First-principles data

* ordered Al₁.₅Ga₀.₅O₃ [Pc, monoclinic], -1% uniaxial strain along [010]: DFT (r2SCAN) longest distance from O to its first shell of neighbours 2.174 Å, mean transverse strain 0.238 %